Computed values

Calculations on Ca2MoSeO8 (P2/c, No. 13) (superlattice, 2/2 stacking) with HSE06 yield a mean electron effective mass of 2.84 electron masses.
With LDA, we obtain for B2AsP (P-4m2, No. 115) (superlattice, 4/4 stacking) a mean electron effective mass of 0.35 electron masses.
Calculations on CaMgSbH (P-6m2, No. 187) with PBEsol (remark: doubtful) yield a mean electron effective mass of 0.27 electron masses.
With AM05, we obtain for delafossite CuGaO2 (R-3m, No. 166) a mean electron effective mass of 0.47 electron masses.
With LDA, we obtain for Ag2SiTeSe2 (Cmc21) a mean electron effective mass of 0.08 electron masses.
With PBEsol+U, we obtain for Zn4SeTe3 (R3m) a mean electron effective mass of 0.10 electron masses.
With HSE06, we obtain for Cs2AuCuSe2 (C2/m) a mean electron effective mass of 0.49 electron masses.
With HSE06, we obtain for Cu2AlGaTe4 (I-4, No. 82) (superlattice, 1/1 stacking) (remark: doubtful) a mean electron effective mass of 0.24 electron masses.
With WC, we obtain for NaSrSb (F-43m, No. 216) a mean electron effective mass of 0.17 electron masses.
Calculations on CaScCuSe3 (P2_1/m, No. 11) with PBEsol (remark: doubtful: the gap is so narrow that the bands may be inverted) yield a mean electron effective mass of 0.46 electron masses.
Calculations on LaAgCdP2 (P3m1) with BEEF-vdW (remark: doubtful) yield a mean electron effective mass of 0.27 electron masses.
With rev-vdW-DF2, we obtain for TiPt2Se3S3 (R3) (1 + 1 superlattice) a mean electron effective mass of 1.17 electron masses.